DFT results

Within HSE06 ΔSCF on r2SCAN geometries, $\mathrm{Si_{Ga}}$-$\mathrm{Vac_{Ga}}$ in gallium phosphide GaP (charge -2, atom: P with 3 Ga at 2.31 to 2.32 Å, 2.1 Å from the defect) (remark: such values missed their lab check, which had only other elements; one k-point can split like atoms by about 0.3 eV) is found to have a P 2p core-electron binding energy shift (ΔCEBE) relative to the pristine lattice of -1.44 eV.

Within PBEsol ΔSCF on r2SCAN geometries, $\mathrm{P_{Si}}$-$\mathrm{Vac_{Hf}}$ in HfSiO$_{4}$ in I4$_{1}$/amd, no. 141 (charge -3, atom: P with 4 O at 1.50 to 1.58 Å, part of the defect) (remark: such values missed their lab check, which had only other elements) is found to have a P 2p XPS chemical shift vs. P on the Si site (q = +1) of -1.67 eV.